Simulation summary

Calculations on the reaction [C4H9S]* + Ru(EtCp)2 → EtCp* + [C4H9S]Ru(EtCp) (Ru(EtCp)2 = bis(ethylcyclopentadienyl)ruthenium) at a full inhibitor layer of butanethiol (bound by BuSH → C4H9S* + ½ H2; 5.7 per nm²), less one molecule per cell, on clean (0001) facet of Ru (1.57 nm² supercell, gas pressure 10 Pa) with transition-state theory on optB88-vdW//r2SCAN+rVV10 (remark: not checked against measurements; an inhibitor lifts off the surface, over an unknown barrier; from a constrained structure, not a true saddle; includes a rearrangement of the surface; its electronic state is in doubt; the final products' energy is unknown; the top may be a constrained point on the way into the layer; with estimated vibrations) yield a log10 of net reaction events per site per second at 150 °C, disregarding competing reactions of -22.8, a log10 of net reaction events per site per second at 250 °C, disregarding competing reactions of -18.8 and a log10 of net reaction events per site per second at 350 °C, disregarding competing reactions of -16.0.
Calculations on the reaction Hf(OtBu)4 → C16H35HfO4* + H* (by C-H scission; Hf(OtBu)4 = tetrakis(tert-butoxo)hafnium) at a full inhibitor layer of trimethoxy(propyl)silane (bound by Si(nPr)(OMe)3 → SiC5H13O2* + CH2O* + ½ H2; 2.0 per nm²) on clean (110) facet of W (1.48 nm² supercell, gas pressure 10 Pa) with transition-state theory on rev-vdW-DF2//r2SCAN+rVV10 (remark: not checked against measurements; an unconfirmed saddle; assumes that the H is carried off; the inhibitors move aside, over an unknown barrier; with estimated vibrations) yield a log10 of net reaction events per site per second at 150 °C, disregarding competing reactions of -19.3, a log10 of net reaction events per site per second at 250 °C, disregarding competing reactions of -17.0 and a log10 of net reaction events per site per second at 350 °C, disregarding competing reactions of -15.5.
With transition-state theory on r2SCAN+rVV10, we obtain for the reaction [C7H5O2]* + Ru(tmm)(CO)3 → [C7H5O2]Ru(tmm)(CO)2* + CO (Ru(tmm)(CO)3 = tricarbonyl(trimethylenemethane)ruthenium) at a full inhibitor layer of benzoic acid (bound by PhCOOH + NH2* → C7H5O2* + NH3; 4.3 per nm²) on amorphous Si₃N₄, surface groups: 4.3 NH₂/nm² + 4.3 NH/nm² (1.16 nm² supercell, gas pressure 10 Pa) (remark: not checked against measurements; from a constrained structure, not a true saddle; its edge-sharing tetrahedra may be unusually reactive; one patch of a glass that a learned potential made; the final products' energy is unknown; the slab has a lower form; with estimated vibrations) a log10 of net reaction events per site per second at 150 °C, disregarding competing reactions of -60.4, a log10 of net reaction events per site per second at 250 °C, disregarding competing reactions of -48.9 and a log10 of net reaction events per site per second at 350 °C, disregarding competing reactions of -41.1.
Calculations on the reaction [CHO2]* + HfCl4 → Cl* + [CHO2]HfCl3* at a full inhibitor layer of HCOOH (bound by HCOOH + OH* → CHO2* + H2O; 6.7 per nm²), less one molecule per cell, on a-HfO₂ with an OH site density of 6.7 sites/nm² (1.19 nm² supercell, gas pressure 10 Pa) with transition-state theory on HSE06-D3(BJ)//r2SCAN+rVV10 (remark: not checked against measurements; from a constrained structure, not a true saddle; in the adsorbed product the ligand only bridges to the surface; one patch of a glass that a learned potential made; other bonds change too; the product can fall back, so it assumes a further step that takes 1 s; with estimated vibrations) yield a log10 of net reaction events per site per second at 150 °C, disregarding competing reactions of -1.0, a log10 of net reaction events per site per second at 250 °C, disregarding competing reactions of -1.6 and a log10 of net reaction events per site per second at 350 °C, disregarding competing reactions of -3.5.
With transition-state theory on r2SCAN+rVV10, we obtain for the reaction [C2H5O]* + RuCp2 → C5H5* + [C2H5O]Ru(C5H5) (RuCp2 = bis(cyclopentadienyl)ruthenium) at a full inhibitor layer of ethanol (bound by EtOH → C2H5O* + ½ H2; 4.7 per nm²) on clean (111) facet of Cu (1.48 nm² supercell, gas pressure 10 Pa) (remark: not checked against measurements; a lower path may exist; an inhibitor lifts off the surface, over an unknown barrier; from a constrained structure, not a true saddle; the true top may be higher; with estimated vibrations) a log10 of net reaction events per site per second at 150 °C, disregarding competing reactions of -28.7, a log10 of net reaction events per site per second at 250 °C, disregarding competing reactions of -23.2 and a log10 of net reaction events per site per second at 350 °C, disregarding competing reactions of -19.4.
Calculations on the reaction Mo(cht)(CO)3 → Mo(cht)(CO)2* + CO (Mo(cht)(CO)3 = tricarbonyl(cycloheptatriene)molybdenum) at a full inhibitor layer of (dimethylamino)trimethylsilane (bound by SiMe3(NMe2) + H* → SiC3H9* + C2H7N; 2.7 per nm²) on a-Al₂O₃ with an OH site density of 7.2 sites/nm² (1.11 nm² supercell, gas pressure 10 Pa) with transition-state theory on optB88-vdW//r2SCAN+rVV10 (remark: not checked against measurements; a spectator ligand has slipped on or left its metal; one patch of a glass that a learned potential made; the slab has a lower form; with estimated vibrations) yield a log10 of net reaction events per site per second at 150 °C, disregarding competing reactions of -18.8, a log10 of net reaction events per site per second at 250 °C, disregarding competing reactions of -15.6 and a log10 of net reaction events per site per second at 350 °C, disregarding competing reactions of -13.4.
With transition-state theory on r2SCAN+rVV10, we obtain for the reaction [C6H4N3]* + RuO4 → [C6H4N3]O2RuO2* at a full inhibitor layer of benzotriazole (bound by benzotriazole + OH* → C6H4N3* + H2O; 2.1 per nm²) on a-SiO₂ with an OH site density of 4.1 sites/nm² (1.45 nm² supercell, gas pressure 10 Pa) (remark: not checked against measurements; one patch of a glass that a learned potential made; the product can fall back, so it assumes a further step that takes 1 s; the slab has a lower form; with estimated vibrations) a log10 of net reaction events per site per second at 150 °C, disregarding competing reactions of -1.8, a log10 of net reaction events per site per second at 250 °C, disregarding competing reactions of -3.7 and a log10 of net reaction events per site per second at 350 °C, disregarding competing reactions of -5.0.
With transition-state theory on rev-vdW-DF2//r2SCAN+rVV10, we obtain for the reaction Ti(NMe2)4 → Ti(NMe2)3* + NMe2* (Ti(NMe2)4 = tetrakis(dimethylamido)titanium) on bare Co(0001) (0.84 nm² cell, gas at 10 Pa) (remark: this method missed its lab check on sticking probabilities; crowded by its periodic images; the product can fall back, so it assumes a further step that takes 1 s; the saddle may be that of another motion) a log10 of net reaction events per site per second at 150 °C, disregarding competing reactions of -0.1, a log10 of net reaction events per site per second at 250 °C, disregarding competing reactions of -1.9, a log10 of net reaction events per site per second at 350 °C, disregarding competing reactions of -4.6 and a log10 of net reaction events per site per second at 450 °C, disregarding competing reactions of -6.4.
With transition-state theory on optB88-vdW//r2SCAN+rVV10, we obtain for the reaction [C5H4N]* + Ru(dmbd)(CO)3 → [C5H4N]Ru(dmbd)(CO)2* + CO (Ru(dmbd)(CO)3 = tricarbonyl(2,3-dimethylbutadiene)ruthenium) at a full inhibitor layer of pyridine (bound by pyridine → C5H4N* + ½ H2; 4.5 per nm²) on pristine TiN(100) (1.78 nm² supercell, gas pressure 10 Pa) (remark: not checked against measurements; a structure isn't fully relaxed; from a constrained structure, not a true saddle; its electronic state is in doubt; the final products' energy is unknown; with estimated vibrations) a log10 of net reaction events per site per second at 150 °C, disregarding competing reactions of -70.3, a log10 of net reaction events per site per second at 250 °C, disregarding competing reactions of -57.5 and a log10 of net reaction events per site per second at 350 °C, disregarding competing reactions of -48.8.
With transition-state theory on r2SCAN+rVV10, we obtain for the reaction SiH2(NEt2)2 → SiH(NEt2)2* + H* (SiH2(NEt2)2 = bis(diethylamino)silane) at a full inhibitor layer of (dimethylamino)trimethylsilane (bound by SiMe3(NMe2) → SiC5H14N* + ½ H2; 2.0 per nm²), less one molecule per cell, on clean (110) facet of Mo (1.54 nm² supercell, gas pressure 10 Pa) (remark: not checked against measurements; assumes that the H is carried off; with estimated vibrations) a log10 of net reaction events per site per second at 150 °C, disregarding competing reactions of 4.3, a log10 of net reaction events per site per second at 250 °C, disregarding competing reactions of 4.2 and a log10 of net reaction events per site per second at 350 °C, disregarding competing reactions of 4.2.
Calculations on the reaction Si2H6 → SiH3* + SiH3* on pristine Si₀.₅Ge₀.₅(100) with tilted dimers in a p(2×2) arrangement (1.22 nm² supercell, gas pressure 10 Pa) with transition-state theory on r2SCAN+rVV10 (remark: this method missed its lab check on sticking probabilities; a lower path may exist; one random arrangement of the alloy; with estimated vibrations) yield a log10 of net reaction events per site per second at 150 °C, disregarding competing reactions of -1.4, a log10 of net reaction events per site per second at 250 °C, disregarding competing reactions of -1.2, a log10 of net reaction events per site per second at 350 °C, disregarding competing reactions of -1.1 and a log10 of net reaction events per site per second at 450 °C, disregarding competing reactions of -0.9.
With transition-state theory on rev-vdW-DF2//r2SCAN+rVV10, we obtain for the reaction O-[C3H9Si]* + MoCl5 → O-MoCl4* + [C3H9Si]Cl at a full inhibitor layer of (dimethylamino)trimethylsilane (bound by SiMe3(NMe2) + H* → SiC3H9* + C2H7N; 2.8 per nm²), less one molecule per cell, on Cu2O(100) with 5.6 bridging OH per nm² (a model of copper's native oxide) (1.43 nm² cell, gas at 10 Pa) (remark: not checked against measurements; an unconfirmed saddle; other bonds change too; with estimated vibrations) a log10 of net reaction events per site per second at 250 °C, disregarding competing reactions of -6.3, a log10 of net reaction events per site per second at 400 °C, disregarding competing reactions of -3.3 and a log10 of net reaction events per site per second at 550 °C, disregarding competing reactions of -2.6.
With transition-state theory on rev-vdW-DF2//r2SCAN+rVV10, we obtain for the reaction Si-H* + TiI4 → Si-TiI3* + HI on Si(100)-2×1:H, with a single H on every dimer atom (1.18 nm² supercell, gas pressure 10 Pa) (remark: this method missed its lab check on sticking probabilities; with estimated vibrations) a log10 of net reaction events per site per second at 150 °C, disregarding competing reactions of -15.9, a log10 of net reaction events per site per second at 250 °C, disregarding competing reactions of -13.1, a log10 of net reaction events per site per second at 350 °C, disregarding competing reactions of -11.2 and a log10 of net reaction events per site per second at 450 °C, disregarding competing reactions of -9.8.
With transition-state theory on optB88-vdW//r2SCAN+rVV10, we obtain for the reaction O-H* + Ru(tmm)(CO)3 → O-Ru(CO)3(tmm·H)* (Ru(tmm)(CO)3 = tricarbonyl(trimethylenemethane)ruthenium) at a full inhibitor layer of acetic acid (bound by AcOH + OH* → C2H3O2* + H2O; 3.8 per nm²), less one molecule per cell, on amorphous RuO₂ film on Ru(0001) bearing 3.8 OH/nm² (model of the native oxide on Ru) (1.57 nm² supercell, gas pressure 10 Pa) (remark: not checked against measurements; its electronic state is in doubt; one patch of a glass that a learned potential made; other bonds change too; the product can fall back, so it assumes a further step that takes 1 s; the reference layer relaxed to a lower form; with estimated vibrations) a log10 of net reaction events per site per second at 150 °C, disregarding competing reactions of -11.3, a log10 of net reaction events per site per second at 250 °C, disregarding competing reactions of -11.8 and a log10 of net reaction events per site per second at 350 °C, disregarding competing reactions of -12.2.